{"compound": "hexagonal S4Se4W3Zr", "space_group": "P-6m2, No. 187", "system": "(0001) biaxial strain, ε∥ = +2.4%, ε⊥ = 0", "method": "PBE+D3(BJ)", "DOS within ~0.4 eV of EF [states/eV per atom]": 0.183, "energy difference ΔE with respect to the unstrained lattice [meV per atom]": 13.19, "mean in-plane stress σ∥ (positive = tensile) [GPa]": 4.483}
{"compound": "trigonal Mo3N6Nb2Ti", "space_group": "P3m1, No. 156", "method": "GGA-PBEsol", "DOS within ~0.4 eV of EF [states/eV per atom]": 0.414}
{"compound": "hexagonal Al3C4Ta2", "space_group": "P6_3/mmc, No. 194", "system": "under biaxial strain of -1% in the (11-20) plane", "method": "r²SCAN", "DOS within ~0.4 eV of EF [states/eV per atom]": 0.128, "energy difference ΔE with respect to the unstrained lattice [meV per atom]": 3.149, "mean in-plane stress σ∥ (positive = tensile) [GPa]": -4.409}
{"compound": "monoclinic Hf3NbS8", "space_group": "P2/m, No. 10", "system": "-1.5% strain applied along the [010] axis", "method": "PBE+D3(BJ)", "DOS within ~0.4 eV of EF [states/eV per atom]": 0.231, "energy difference ΔE with respect to the unstrained lattice [meV per atom]": 2.244, "axial stress under uniaxial loading (tensile positive) [GPa]": -2.261}
{"compound": "hexagonal CdS", "space_group": "P-6m2, No. 187", "method": "LDA (VWN)", "DOS within ~0.4 eV of EF [states/eV per atom]": 0.241}
{"compound": "hexagonal MoN2W", "space_group": "P6_3/mmc, No. 194", "method": "GGA-PBEsol", "DOS within ~0.4 eV of EF [states/eV per atom]": 0.362, "E_rel (reference: P3m1 ordering, 12% unlike pairs) [meV per atom]": -40.11}
{"compound": "orthorhombic CMo2", "system": "under biaxial strain of +1% in the (001) plane", "method": "GGA-PBE", "DOS within ~0.4 eV of EF [states/eV per atom]": 0.568}
{"compound": "cubic CP2", "space_group": "Pa-3, No. 205", "method": "revTPSS", "DOS within ~0.4 eV of EF [states/eV per atom]": 0.415}
{"compound": "CoAg4", "space_group": "P-1", "method": "GGA-PBEsol", "DOS within ~0.4 eV of EF [states/eV per atom]": 0.844, "maximum site-projected spin moment [Bohr magnetons]": 1.762}
{"compound": "monoclinic MnO8Ru3", "space_group": "C2/m, No. 12", "system": "(001) biaxial strain, ε∥ = +3%, ε⊥ = 0", "method": "GGA-PBE", "DOS within ~0.4 eV of EF [states/eV per atom]": 0.632, "spin polarization around the Fermi energy [%]": 5.45, "maximum site-projected spin moment [Bohr magnetons]": 2.501, "mean in-plane stress σ∥ (positive = tensile) [GPa]": 14.37}
{"compound": "La4FeRu3Si4", "space_group": "I-42m", "method": "PW91", "DOS within ~0.4 eV of EF [states/eV per atom]": 0.699}
{"compound": "CoAl", "space_group": "R-3m", "system": "spins alternating (10-11) planes", "method": "LDA", "DOS within ~0.4 eV of EF [states/eV per atom]": 1.088, "maximum site-projected spin moment [Bohr magnetons]": 0.001}
{"compound": "tetragonal Ba3O9TaTi2", "space_group": "P4/mmm, No. 123", "system": "under biaxial strain of -2% in the (001) plane", "method": "GGA-PBEsol", "DOS within ~0.4 eV of EF [states/eV per atom]": 0.178, "energy difference ΔE with respect to the unstrained lattice [meV per atom]": 13.59, "mean in-plane stress σ∥ (positive = tensile) [GPa]": -8.466}
{"compound": "monoclinic Al6Ta5Ti", "space_group": "P2/m, No. 10", "system": "under 12 GPa pressure", "method": "r²SCAN", "DOS within ~0.4 eV of EF [states/eV per atom]": 0.418}
{"compound": "MgFeO2", "space_group": "Pmmm", "method": "GGA-PBEsol", "remark": "doubtful", "DOS within ~0.4 eV of EF [states/eV per atom]": 0.697}
{"compound": "tetragonal Cu2MgO3", "space_group": "P4mm, No. 99", "system": "under 12 GPa pressure", "method": "r²SCAN+rVV10", "remark": "doubtful", "DOS within ~0.4 eV of EF [states/eV per atom]": 0.480}